First-principles data

compound, system, method, remark, result
bare TiN(100), "reaction Co(CO)3(NO) → O* + C3CoNO3* at a full inhibitor layer of butanethiol (bound by BuSH → C4H9S* + ½ H2; 5.6 per nm²), 1.78 nm² cell", rev-vdW-DF2//r2SCAN+rVV10, "not checked against measurements; the inhibitors move aside, over an unknown barrier; the reference layer relaxed to a lower form", reaction energy from the separated reactants to the adsorbed products 1.28 eV
"La₂O₃(0001) (hexagonal, hydroxylated, 10.0 OH/nm²)", "reaction Ru(tmm)(CO)3 → Ru(tmm)(CO)2* + CO (Ru(tmm)(CO)3 = tricarbonyl(trimethylenemethane)ruthenium) at a full inhibitor layer of butanethiol (bound by BuSH + OH* → C4H9S* + H2O; 5.8 per nm²), cell footprint 1.20 nm², gas pressure set to 10 Pa", transition-state theory on ωB97M-V//r2SCAN+rVV10, "not checked against measurements; from a constrained structure, not a true saddle; the slab has a lower form; the surface has many forms, and lower ones may exist; with estimated vibrations", "lg(k/s⁻¹) for the reaction starting from the adsorbed state, 250 °C -66.9"